DFT results

zinc blende SiGe [F$\bar{4}$3m, no. 216], +1% uniaxial strain along [110]
functional: MS0
cell volume per atom: 21 Å³/atom

Ti4ZnCoN2 [Amm2], -1.2% biaxial strain in the (010) plane
functional: DFT (r2SCAN)
cell volume per atom: 12 Å³/atom

Ti3Cu4Si2 [P-62m]
functional: r2SCAN+SOC
cell volume per atom: 13 Å³/atom

Mg$_{2}$CdO$_{3}$ [P$\bar{3}$m1, no. 164], +0.8% biaxial strain in the (10-10) plane
functional: DFT (LDA)
cell volume per atom: 10 Å³/atom